Calculated properties

When InPuBr4 (C2/c, monoclinic) is calculated with r²SCAN+U, the on-site magnetic moment m_Pu is 4.80 μB.